Calculated properties

We ran PBE on orthorhombic In4P3As [No. 38] (applied [100]–[001] shear of +3%) and found that its total energy per atom referenced to zero strain is 2.955 meV/atom and its tangential stress is 1.157 GPa.
When monoclinic InGaN2 [No. 8] (+3% axial strain in the [001] direction) is calculated with GFN1-xTB (tight binding), the total energy per atom referenced to zero strain is 5.711 meV/atom and the σ (uniaxial, tension positive) is 4.093 GPa.
We ran PET-OMat-S (machine-learned potential) on NaMnBi [P4/nmm] (+0.75% biaxial strain in the (110) plane) and found that its total energy per atom referenced to zero strain is 0.380 meV/atom and its average in-plane normal stress (+ tensile, − compressive) is 0.274 GPa.
When NiPt3Si4 [Pm] (+2% biaxial strain in the (100) plane) is calculated with SevenNet-0 (machine-learned potential), the total energy per atom referenced to zero strain is 5.598 meV/atom and the average in-plane normal stress (+ tensile, − compressive) is 3.003 GPa.